DFT results

Q: What does rev-vdW-DF2 give for Ru in place of one Ti atom 0.2 Å below the TiN(100) surface?
A: The height of Ru above the clean surface's top atoms is -0.13 Å, the displacement of Ru from the lattice site is 0.04 Å, the distance from Ru to the nearest N is 2.13 Å, the distance from Ru to the nearest Ti is 2.89 Å, the Bader charge of Ru is 0.69 e and the largest displacement of a host atom is 0.13 Å.